{"compound": "TaSc₂₃Se₂₄S₂₄", "space_group": "#1", "method": "DFT-r2SCAN", "remark": "the magnetic order is undecided", "largest atomic moment [μB]": 0.42, "magnetisation [T]": 0.01, "size of the spin polarisation at Fermi level [%]": 71, "lead of parallel spins over the best other order [meV per magnetic atom]": 0.0}
{"compound": "AlW2O6", "space_group": "P42/mnm", "method": "DFT-r2SCAN", "largest atomic moment [μB]": 0.16, "magnetisation [T]": 0.00, "lead of parallel spins over the best other order [meV per magnetic atom]": -17}
{"compound": "Fe₁₃Nb₈Si₃", "space_group": "#164", "method": "DFT-r2SCAN", "largest atomic moment [μB]": 2.55, "magnetisation [T]": 0.00, "size of the spin polarisation at Fermi level [%]": 0.00, "lead of parallel spins over the best other order [meV per magnetic atom]": -19}
{"compound": "KGd(CO3)2", "space_group": "C2/c", "method": "DFT-r2SCAN", "remark": "the magnetic order is undecided", "largest atomic moment [μB]": 6.87, "magnetisation [T]": 0.00, "lead of parallel spins over the best other order [meV per magnetic atom]": 0.0}
{"compound": "NiLaF₆", "space_group": "#148", "method": "HSEsol", "largest atomic moment [μB]": 2.27, "magnetisation [T]": 0.00, "lead of parallel spins over the best other order [meV per magnetic atom]": -2}
{"compound": "Be₁₁CuSe₁₂", "space_group": "#43", "method": "r2SCANh", "remark": "the magnetic order is undecided", "largest atomic moment [μB]": 0.22, "magnetisation [T]": 0.02}
{"compound": "Ti₅Cu₂O₁₂", "space_group": "#13", "method": "r2SCAN+U+rVV10", "largest atomic moment [μB]": 0.73, "magnetisation [T]": 0.00, "lead of parallel spins over the best other order [meV per magnetic atom]": -1}
{"compound": "SnRu₃Zr₄La", "space_group": "#129", "method": "DFT-PBEsol", "remark": "the magnetic order is undecided", "largest atomic moment [μB]": 0.12, "magnetisation [T]": 0.03, "size of the spin polarisation at Fermi level [%]": 20}
{"compound": "K24Ir8O33", "space_group": "Amm2", "method": "DFT-r2SCAN", "remark": "the magnetic order is undecided", "largest atomic moment [μB]": 0.66, "magnetisation [T]": 0.08, "lead of parallel spins over the best other order [meV per magnetic atom]": -1}
{"compound": "W₃₁N₄₈", "space_group": "#162", "method": "DFT-r2SCAN", "remark": "the magnetic order is undecided", "largest atomic moment [μB]": 0.06, "magnetisation [T]": 0.01, "size of the spin polarisation at Fermi level [%]": 23, "lead of parallel spins over the best other order [meV per magnetic atom]": 1}
{"compound": "PdTiO3", "space_group": "R-3", "method": "r2SCAN+U", "largest atomic moment [μB]": 1.24, "magnetisation [T]": 0.00, "lead of parallel spins over the best other order [meV per magnetic atom]": -20}
{"compound": "Mn5FeCo6", "space_group": "Cmmm", "method": "DFT-r2SCAN", "largest atomic moment [μB]": 3.07, "magnetisation [T]": 2.14, "size of the spin polarisation at Fermi level [%]": 83, "lead of parallel spins over the best other order [meV per magnetic atom]": 26}
{"compound": "Rh₅Co₂Mg₄As₃P₃", "space_group": "#123", "method": "DFT-r2SCAN", "largest atomic moment [μB]": 0.74, "magnetisation [T]": 0.00, "size of the spin polarisation at Fermi level [%]": 0.00, "lead of parallel spins over the best other order [meV per magnetic atom]": -8}
{"compound": "CoZnP₂S₆", "space_group": "#4", "method": "r2SCAN+rVV10", "largest atomic moment [μB]": 2.48, "magnetisation [T]": 0.00, "lead of parallel spins over the best other order [meV per magnetic atom]": -3}
{"compound": "Heusler GaFeCo₂", "measured": "saturation moment per atom = 1.29 μB (at 4.2 or 5 K)", "method": "DFT-r2SCAN", "largest atomic moment [μB]": 2.95, "magnetisation [T]": 1.32, "size of the spin polarisation at Fermi level [%]": 6, "lead of parallel spins over the best other order [meV per magnetic atom]": 149}
{"compound": "BiNa₆S₂", "space_group": "#164", "method": "r2SCAN+rVV10", "remark": "the magnetic order is undecided", "largest atomic moment [μB]": 0.09, "magnetisation [T]": 0.01, "size of the spin polarisation at Fermi level [%]": 3, "lead of parallel spins over the best other order [meV per magnetic atom]": 0.0}